Simulation summary

With PBEsol, we obtain for Ga₂AlP₂Sb (Imm2) a mean electron effective mass of 0.20 m_e. With r²SCAN, we obtain for Ca₂TlInBr₅Cl (P1) a mean electron effective mass of 0.80 m_e. Calculations on magnesium metasilicate (R32) with r²SCAN yield a mean electron effective mass of 0.39 m_e. With LDA, we obtain for ordered AlGaTe₀.₅S₀.₅Se₂ (Pm) a mean electron effective mass of 0.12 m_e. Calculations on Ca5MgS6 (C2/m) with r²SCAN (remark: doubtful) yield a mean electron effective mass of 0.43 m_e. With r2SCAN+D4, we obtain for Cd₃Al₂Te₆ (R3) a mean electron effective mass of 0.17 m_e. With r²SCAN, we obtain for LuNbO4 (P4/nbm) a mean electron effective mass of 3.37 m_e. Calculations on NaAgS (F-43m) with r²SCAN yield a mean electron effective mass of 0.13 m_e. Calculations on ordered Mg₀.₄Cd₀.₄Zn₀.₂Se (I4̄m2) with r²SCAN yield a mean electron effective mass of 0.16 m_e. Calculations on Be₂PN₃ (Cmc2₁) with rMS-RPBEl yield a mean electron effective mass of 0.57 m_e. Calculations on ordered Sn₀.₅Ge₀.₅S₂ (Pc) with TASK (remark: doubtful) yield a mean electron effective mass of 1.20 m_e. With HSE06, we obtain for ZnGa₂SnN₄ (Pmm2) a mean electron effective mass of 0.14 m_e. With r²SCAN, we obtain for YAgO₂ (C2/m) a mean electron effective mass of 0.61 m_e. With r²SCAN, we obtain for Rb2LiOCl (P4/mmm) a mean electron effective mass of 0.43 m_e. Calculations on Pb2NiF6 (P-3) with LDA yield a mean electron effective mass of 2.53 m_e. Calculations on CaSnSi₂O₇ (C2) with r2SCAN+D3(BJ) yield a mean electron effective mass of 0.46 m_e. With HSE06, we obtain for CsZnSb (P6₃/mmc) (remark: doubtful) a mean electron effective mass of 0.36 m_e. With BLYP, we obtain for SbAlO₂S (P4mm) a mean electron effective mass of 0.37 m_e. With revTPSS, we obtain for Ag₂CaGeCl₆ (R3) a mean electron effective mass of 1.34 m_e. With PBEsol, we obtain for Na₂HgSiSSe₃ (Cm) a mean electron effective mass of 0.17 m_e. Calculations on MgZnGeSe3S (P1) with PBEsol yield a mean electron effective mass of 0.19 m_e. Calculations on RbSr₂TaO₅ (Immm) with r²SCAN (remark: doubtful: two programs disagree under PBEsol) yield a mean electron effective mass of 1.47 m_e. Calculations on gold(I) chloride (I4₁/amd) with GLLB-SC yield a mean electron effective mass of 1.25 m_e. Calculations on Rb2P3N3 (Fmmm) with LDA (remark: doubtful) yield a mean electron effective mass of 0.30 m_e.